Q: What does HSE06+D3 give for triclinic C28H26O2N8S16 (P-1)?
A: The calculated direct band gap is 1.83 eV and the density ρ is 1.66 g cm⁻³.

Q: What does DFT-r2SCAN give for monoclinic VPd5 (C2/m)?
A: The maximum atomic magnetic moment μ_max is 1.84 Bohr magnetons, the volume magnetization μ_0M is 0.23 T, the magnitude of the spin polarization at the Fermi level is 59 % and the E(lowest non-FM order) − E(FM) is 33 meV per magnetic atom.